Calculated properties

## zinc-blende SiC
HSE06 hybrid DFT results
calculated minimum direct band gap: 5.754 eV
measured: smallest direct gap 6.0 eV (3C, 298 K)

## In2AlP2As [#119]
SCAN results
conduction-band effective mass: 0.10 m0

## PdCuBiO [P4/nmm]
MACE-MPA-0 (machine-learned potential) results
remark: without LO-TO splitting
highest optical phonon frequency at Γ: 496 1/cm

## Ba2LaNbO6 [#148], keeping the Ba2LaBiO6 lattice
HSE06 hybrid DFT results
calculated band-gap energy: 4.5 eV

## ordered Mg0.5Zn0.25Cd0.25Te [#82]
r2SCAN meta-GGA results
remark: without LO-TO splitting
highest optical phonon frequency at Γ: 261 1/cm

## MnRu3Ga2 [P-3m1]
r2SCAN+rVV10 results
electronic DOS in a window of about ±0.2 eV centered on the Fermi energy: 0.596 states/eV per atom
spin polarization near E_F: 34.60 %
largest atomic spin magnetic moment: 3.206 μ_B

## Fe4Al3 [#139]
MS-PBEl results
remark: doubtful: it includes the strain energy of another functional's geometry
enthalpy of formation: -0.2 eV atom⁻¹

## Ag3GaP2O8 [C2/m]
r2SCAN meta-GGA results
remark: without LO-TO splitting
highest optical phonon frequency at Γ: 1115 1/cm

## Rh2Co3Ni [#12]
HSE06 hybrid DFT results
enthalpy of formation: -0.2 eV atom⁻¹

## ordered In0.5Ga0.5P0.5As0.5 [#156], -1.6% isotropic strain within the (10-10) plane
DFT (PBEsol) results
remark: without LO-TO splitting
highest optical phonon frequency at Γ: 364 1/cm

## ordered W0.75Mo0.25Ta2 [#71], at 16 gigapascals
HSE06 hybrid DFT results
electronic DOS in a window of about ±0.4 eV centered on the Fermi energy: 0.736 states/eV per atom

## YAgS2 [#12]
PET-OMAD-S (machine-learned potential) results
cell volume per atom: 22 Å³/atom

## Sr4NiPtCu2P4 [#44], -2% isotropic strain within the (001) plane
MACE-MPA-0 (machine-learned potential) results
strain energy: 7.349 meV/atom
mean in-plane stress (negative in compression): -2.879 GPa

## WMo3S6Te2 [P3m1], -1.2% biaxial strain in the (0001) plane
M05 results
calculated band-gap energy: 1.7 eV

## LaYRhCu [#38]
r2SCAN+rVV10 results
enthalpy of formation: -0.5 eV atom⁻¹

## SrSnHgO2Cl2 [#8]
DD-r2SCANH results
calculated band-gap energy: 4.2 eV

## Rb2KWS4 [#121]
DFT (PBEsol) results
electronic DOS in a window of about ±0.4 eV centered on the Fermi energy: 0.536 states/eV per atom
maximum phonon frequency at Γ (simulation cell): 426.7 1/cm

## K2Na4BiAs [#25]
Hartree-Fock results
calculated minimum direct band gap: 4.434 eV

## RuPtAl2 [P4/mmm]
MACE-MPA-0 (machine-learned potential) results
lowest optical-branch frequency at the BZ center (negative for an imaginary mode): 123.5 1/cm

## TlCdSbCl6 [#149]
DFT (PBEsol) results
reciprocal of the direction-averaged inverse hole effective mass: 1.719 m0
G_Hill: 5.62 GPa
modulus of elasticity (Hill average): 15.20 GPa
c11: 32.16 GPa
c12: 20.34 GPa

## Li2O [P42/mnm], +1% biaxial strain in the (001) plane
HSEsol results
calculated band-gap energy: 4.9 eV
measured: unstrained Li2O (Fm-3m): band gap 8.0 eV (single crystal)

## Ag2GeS2Te [#36]
PET-MAD-S 1.6 (machine-learned potential) results
lowest optical-branch frequency at the BZ center (negative for an imaginary mode): 22.69 1/cm

## MgFeNi2C [#123]
PBEsol+SOC results
electronic DOS in a window of about ±0.2 eV centered on the Fermi energy: 0.504 states/eV per atom
largest atomic spin magnetic moment: 0.385 μ_B
largest single-atom μ_orb (magnitude): 0.036 μ_B

## LuTaAs2 [#194]
SevenNet-0 (machine-learned potential) results
cell volume per atom: 20 Å³/atom